First-principles data

compound	space group	case	theory	remark	computed bandgap energy [eV]
K7Au5Sb4O16	P2, No. 3	at the lattice parameters of K7Ag5Sb4O16	HSE06	-	2.08
Ca2MgRhO6	R-3, No. 148	biaxial ε∥ = -3.6%, (0001) plane	PBEsol+DMFT	not the ground state	0.00